Calculated properties

r2SCAN+rVV10 gives one niobium atom on free-standing monolayer 1H-WS2 with oxygen in place of one sulfur of the upper face (deposited from above, final relaxed position, 81 atoms in the periodic sheet) an E_HOMO − E_vac (atom side) of -4.22 eV and an E_LUMO − E_vac (atom side) of -3.91 eV.

TASK on r2SCAN geometries predicts that substitutionally Mo-doped MgZnO2 (Pmc21, 6.25% of Mg sites, 1.3×10²¹ cm⁻³) (ordered alloy, periodic array of neutral dopants, at the undoped r2SCAN lattice, site symmetry 1, no spin-orbit coupling) (remark: not checked against measurements; another form is close in energy, and other methods may prefer it; its carriers are neither clearly free nor bound) has a ⟨E⟩ − E_VBM of the lowest majority-spin Mo d conduction-band level of 4.38 eV, a bottom edge of the lowest Mo d level (majority spin) in the CB relative to the VBM of 4.26 eV, a top of the lowest spin-majority Mo d-derived band in the CB, measured from the VBM of 4.46 eV, a fractional occupation of the lowest-energy majority-spin Mo d level in the CB of 54 % and a fraction on Mo of the lowest Mo d level in the majority-spin conduction band of 60 %.

HSE06 on r2SCAN geometries predicts that an O atom (bonded to 1 In and 2 Ga; 3.60 Å from the defect) at an O vacancy (charge +2; the missing O was bonded to 1 In and 2 Ga; nearest metals In at 2.0 Å, Ga at 2.3 Å, Ga at 2.5 Å, Ga at 3.5 Å and Ga at 3.7 Å) in amorphous oxide with a metal composition of In:Ga:Zn = 2:3:1 (remark: such values missed their lab check; a learned potential made the glass; includes a lasting rearrangement of the glass) has a C_Q (e²qQ/h) of ¹⁷O of 4.60 MHz.

a mean-field microkinetic model on RPBE//rev-vdW-DF2 (worse than guessing on published processes) predicts that thermal ALD of RhAl on Al/Rh-terminated RhAl(110) from Rh(Me-amd)(CO)2, then Al(C2H5)3 (doses: 10 Pa for 2 s then 100 Pa for 10 s, with 5 s purges, Me-amd: N,N'-dimethylacetamidinate) (remark: this model missed its lab check; growth from the precursor alone may be false; the precursor already loosens a ligand as it lands; the model has no sink for the precursor's carbon, so any that stays limits growth; unlimited, CVD-like growth from an endless supply of gas, off the film's composition, with solid C favoured) has a net Al GPC at 400 °C of 0.00 atoms/nm².

rev-vdW-DF2 predicts that the band of the skeletal bend at N bonded to two C and two Rh (mixed with the symmetric Rh-N stretch of N bonded to two C and two Rh; rock of CH3 bonded to N; the higher in wavenumber of 2 such; one mode per cell) at the reacting site before the step NMe2* + H* → HNMe2 (earlier: HNMe2 dissociates at a bond to H) on bare Rh(111) (1.0 nm² cell) (remark: such values missed their lab check in r2SCAN+rVV10) has a band position (harmonic approximation) of 507 cm-1.

r2SCAN predicts that a Ga vacancy near the interface of SiO2 on GaN(1-100) (6.2 Å into the GaN from interface 2, at a site bonded to 4 N) (remark: one site in one model; the same calculation in HSE06 missed its lab check) has an energy of the 0/-1 transition level relative to the valence-band edge of GaN of 0.97 eV, an energy of the -1/-2 transition level relative to the valence-band edge of GaN of 1.46 eV and an energy of the -2/-3 transition level relative to the valence-band edge of GaN of 1.93 eV.

ωB97X-D3(BJ) predicts that the reactant complex (RC) of the protolysis Nb(OH)3Cl2(g) + H2O(g) → Nb(OH)4Cl(g) + HCl(g) (spin singlet) has a length of the Nb–Cl bond that is cleaved in the reaction of 2.46 angstrom, a MBO of the Nb–Cl bond that breaks in the reaction of 0.83, a length of the H–O bond that is cleaved in the reaction of 0.97 angstrom, a MBO of the H–O bond that breaks in the reaction of 0.94, a Nb-O bond distance (bond that forms during the reaction) of 2.36 angstrom and a niobium-oxygen bond order from Mayer analysis for the bond that the reaction forms of 0.33.

HSE06 gives Rh_C in carbon (C) (Fd-3m) (net magnetization 0 μB (q = +1), 1 μB (q = 0)) a (+/0) level relative to the valence band maximum of 2.87 eV and a (+/0) level's depth below the conduction band minimum of 2.42 eV.

LAK on r2SCAN geometries predicts that GaAs (space group F-43m) doped with 6.9×10²⁰ cm⁻³ Sn occupying 3.12% of the As sublattice (periodic neutral impurities, r2SCAN lattice of the undoped host, spin-orbit coupling neglected) (remark: not checked against measurements) has a number of free holes contributed by each dopant atom of 1.

r2SCAN+rVV10 predicts that a shorted capacitor of polar (Pca21) Hf0.5Zr0.5O2 (001) between Ti-ended TiN(111) electrodes (8 cation planes thick, ordered alloy, rock-salt TiN strained to fit the film, abrupt single-domain model, polarization counted from cubic fluorite, with W in place of the metal of the electrode's first plane at its top interface) (remark: not checked against measurements; such voltages were far off in lab checks, mostly with the wrong sign) has a Vbi at D = 0 (top electron barrier minus bottom) of 0.81 V.

RPBE//rev-vdW-DF2 gives the reaction AlH3(N(CH3)3)* → AlH2(N(CH3)3)* + H* on Al-terminated Al3Ta(110) precovered with 7.2 Cl per nm² (lateral cell area: 1.4 nm²) (remark: the layer has a lower arrangement that the search missed; the surface itself rearranges; may include a further rebuilding of the surface) an ETS − E(gas-phase reactant) of 0.04 eV.

HSE06 predicts that V_O with 2 N substituting for 2 adjacent O, near the amorphous HfO2/amorphous Al2O3 interface (distance from interface 1 into the amorphous Al2O3: 0.1 Å) (remark: one site in one model) has a net spin moment of the cell at charge +2 of 0.00 μ_B.

PBEsol on r2SCAN geometries gives the recoil ejection of HF from the surface of β-Si3N4(0001) with surface densities of 6.0 nm⁻² NH2 and 6.0 nm⁻² NH, further modified by 1.3 nm⁻² of added HF (0 K, 1.50 nm² cell, kick of HF as one unit along the outward surface normal, not covalently bound, F 0.94 Å beneath the topmost atom) (remark: not checked against measurements) a neutral HF removal energy at frozen geometry of 1.54 eV.

rev-vdW-DF2 predicts that HCOOH* → CHOH* + O* on Cp-precovered Ir(111) (1.9 Cp/nm²) (lateral cell area: 1.61 nm²) (remark: not checked against measurements; the layer has a lower arrangement that the search missed) has a ΔE of reaction with adsorbates at infinite separation of 0.16 eV.

r2SCAN gives an O atom (bonded to 4 Zn; 1.71 Å from the defect) at interstitial H (charge -1; as a hydroxyl; nearest metals Zn at 2.4 Å, Zn at 2.4 Å, Zn at 2.4 Å, Zn at 2.6 Å and Zn at 2.7 Å) in amorphous In-Zn oxide (In:Zn = 1:5) (remark: such values missed their lab check; a learned potential made the glass; metals trap two of the electrons, and in HSE06 such forms are almost never as stable as charge +1; includes a lasting rearrangement of the glass) a C_Q (e²qQ/h) of ¹⁷O of 3.98 MHz and an electric-field-gradient (EFG) asymmetry η of 0.73.

transition-state theory on RPBE-D3(0) on r2SCAN+rVV10 geometries predicts that one Ar atom on free-standing graphene with a divacancy rebuilt as three pentagons and three heptagons (remark: not checked against measurements; bonds of the sheet break open; the path crosses beside the opening; rough, by a factor of ten or more; no tunnelling) has a base-10 logarithm of the membrane-crossing rate per opening in s⁻¹ from the gas phase at 1 bar and 25 °C of -340.1 and a base-10 logarithm of the membrane-crossing rate per opening in s⁻¹ from the gas phase at 1 bar and 400 °C of -147.7.

HSE06 predicts that Pd_Ge in diamond-cubic germanium (Fd-3m) (net magnetization 0 μB (q = 0), 1 μB (q = -1)) (remark: the spin is unsure; such values missed their lab check) has a PL band width W(0 K) for electron capture by the 0 state of 0.06 eV.

HSE06 on r2SCAN geometries predicts that a Zn atom (bonded to 5 O and 1 H; to 5 O without the defect; 2.07 Å from the defect) at an O vacancy holding one H (charge -1; as H on metal; the missing O was bonded to 1 In and 3 Zn; nearest metals Zn at 1.3 Å, In at 2.0 Å, Zn at 2.1 Å, Zn at 2.3 Å and Zn at 3.1 Å) in a-InZnO (In:Zn = 1:3) (remark: such values missed their lab check; a learned potential made the glass; it may ionize in a larger cell; metals trap two of the electrons, and in HSE06 such forms are almost never as stable as charge +1) has a ⁶⁷Zn NMR quadrupolar coupling parameter C_Q of 15.7 MHz.

optB88-vdW//rev-vdW-DF2 predicts that Zr(N(CH3)2)3Cp adsorbed on Al-terminated D023-ZrAl3(110) (remark: the same calculation in rev-vdW-DF2 missed its lab check) has a formation energy relative to gas-phase Zr(N(CH3)2)3Cp of -1.74 eV and a ΔEf [Zr(s), CH4(g), NH3(g), H2(g) reference] of 7.07 eV.

rev-vdW-DF2 predicts that the band of the Hf-O stretch of OH bonded to Hf (mixed with the torsion of OH bonded to Hf; 3 modes per cell) at the reacting site before the step O-H* + HfI4 → O-HfI3* + HI on hydroxylated m-HfO2(-111) (2.3 terminal OH and 2.3 μ-OH per nm²) (A_cell = 1.3 nm²) (remark: such values missed their lab check in r2SCAN+rVV10; less sure, as it couples to atoms that were held) has a mean harmonic wavenumber weighted by IR intensity of 517 cm-1.

PBEsol + non-self-consistent spin-orbit coupling on rescaled r2SCAN geometries gives a freestanding 1.16 nm (110) film of ditantalum silicide (Ta2Si) (I4/mcm) (atomic layers: 11, termination: Ta on Si (both faces), unrelaxed first interlayer spacing: 0.75 Å, temperature: 300 K, current direction: [1-1-1]) (remark: not checked against measurements) a width-normalized ballistic conductance of 8.45 G₀/nm, a ballistic conductance normalised to cross-sectional area of 0.565 ×10¹⁵ S/m², a ballistic conductance per unit area normalised by its bulk value of 1.92 and a conductivity ratio σ/σ_bulk assuming equal, constant relaxation times of 1.49.

PBEsol on r2SCAN geometries predicts that La diffusion by exchange with a vacancy in pentatitanium trisilicide (Ti5Si3) (P63/mcm) (Ti-site substitutional–vacancy pair, vacancy also on the Ti site) (remark: not checked against measurements) has an impurity–vacancy binding energy (positive if attractive) of 0.55 eV.

r2SCAN predicts that the Al_Zr–Y_Zr pair in monoclinic zirconia (P21/c) (defect charge of -2) has a QTAIM charge of a single O atom 0.8 Å away from the defect centre of -1.45 e, a QTAIM charge of a single O atom 2.2 Å away from the defect centre of -1.38 e, a QTAIM charge of a single O atom 2.4 Å away from the defect centre of -1.40 e, a QTAIM charge of a single O atom 2.5 Å away from the defect centre of -1.37 e, a QTAIM charge of a single Zr atom 2.9 Å away from the defect centre of 2.64 e and a QTAIM charge of a single Zr atom 3.0 Å away from the defect centre of 2.65 e.

ωB97M-V/SMD//B3LYP-D4 with no outer waters predicts that the aqueous equilibrium [Rh(H2O)6]³⁺ + C2O4²⁻ ⇌ [Rh(C2O4)(H2O)4]⁺ + 2 H2O (ligand, in any protonation state: oxalate) (remark: this method missed its lab check; the method's mean absolute error on like measurements is 9.3 log units) has a lg K for complex formation at 25 °C of 27.9 and a ΔrG° at 25 °C of -159.5 kJ mol⁻¹.

r2SCAN+rVV10 predicts that a short-circuited metal-insulator-metal stack of hexagonal wurtzite GaN(0001) with LaO-terminated LaNiO3(001) on both sides (8 cation planes thick, cubic perovskite LaNiO3 strained to fit the film, single domain, planes counted from the interface that the polarization points away from) (remark: not checked against measurements; an electrode reconstructed; an interface reacted) has a local cation–anion polar displacement normal to the interface at cation plane 1 of 0.95 angstrom, a local cation–anion polar displacement normal to the interface at cation plane 2 of 0.62 angstrom, a local cation–anion polar displacement normal to the interface at cation plane 3 of 0.62 angstrom, a local cation–anion polar displacement normal to the interface at cation plane 4 of 0.63 angstrom, a local cation–anion polar displacement normal to the interface at cation plane 5 of 0.63 angstrom and a local cation–anion polar displacement normal to the interface at cation plane 6 of 0.62 angstrom.

r2SCAN+rVV10 on rescaled r2SCAN geometries predicts that S trapped at a vacancy of Ti in TiAl3 (I4/mmm) (S next to 3 Ti and 9 Al, one Al atom moved from its own site to a site of Ti, including the vacancy's formation, S taken from S2 gas, removed Ti referred to the pure element) (remark: not checked against measurements) has an energy of solution ΔE_sol (ZPE not included) of 1.33 eV and an energy of dissolution (r2SCAN ZPVE included) of 1.35 eV.

LDA + Kubo-Greenwood on PBEsol geometries predicts that amorphous Ti36Al54O10 (a-Ti36Al54O10) (static configuration from a melt quench) (remark: the same calculation in r2SCAN missed its lab check on glasses; a learned potential made the glass) has a ρ(T → 0) of 193 micro-ohm cm.

DD-RSH-CAM predicts that Pd_i in wurtzite beryllium oxide has a distance between Pd and its nearest neighbor O in the +4 charge state of 1.90 angstrom, a distance between Pd and its nearest neighbor O in the +3 charge state of 1.92 angstrom, a distance between Pd and its nearest neighbor O in the +2 charge state of 1.85 angstrom, a distance between Pd and its nearest neighbor O in the +1 charge state of 1.94 angstrom, a distance between Pd and its nearest neighbor O in the 0 charge state of 1.90 angstrom and a distance between Pd and its nearest neighbor Be in the -2 charge state of 1.99 angstrom.

RPBE on rescaled rev-vdW-DF2 geometries gives atomic C on the Al-terminated γ-TiAl(110) surface (indices of the four-atom cell, 1.5 C atoms/nm², most stable site) (remark: the same calculation in rev-vdW-DF2 missed its lab check on pure metals) a C adatom binding energy (gas reference: CH4 − 2 H2, exothermic negative) of 1.57 eV.

r2SCAN predicts that P-4m2 GaAlAs2 with 3.4×10²⁰ S atoms/cm³ occupying 1.56% of the As positions (ordered alloy supercell, periodic charge-neutral doping, pristine r2SCAN lattice constants, SOC not included) (remark: the same calculation in HSE06 missed its lab check) has a calculated doped-minus-undoped band gap difference using the host-like band edges of -0.021 eV.

HSE06 gives the Zr_Sc–Zr_Sc pair in cubic scandium oxide (ground-state configuration in each charge state) (remark: the pair may not be bound; not checked against measurements) a thermodynamic transition level ε(+2/0) relative to the valence band maximum at a hydrostatic volumetric strain of -1.5% of 4.762 eV, a thermodynamic transition level ε(+2/0) relative to the valence band maximum at a hydrostatic volumetric strain of +1.5% of 4.733 eV, a defect level (+2/0) above Ev with -2% biaxial strain in the (001) plane, in the energetically preferred orientation of 4.701 eV, a defect level (+2/0) above Ev with +2% biaxial strain in the (001) plane, in the energetically preferred orientation of 4.635 eV, a CTL (+2/0) from the valence band edge at -1% strain, [110] uniaxial loading, most favourable orientation of 4.730 eV and a CTL (+2/0) from the valence band edge at +1% strain, [110] uniaxial loading, most favourable orientation of 4.716 eV.

HSE06 predicts that Cr_i in cubic boron arsenide (in the lowest-lying minimum on its diffusion path) (remark: not checked against measurements) has a relaxation volume at charge +1, Fermi level at the top of the valence band of 15.1 Å^3 and a relaxation volume (charge state +1, electron reservoir at the CBM) of 14.1 Å^3.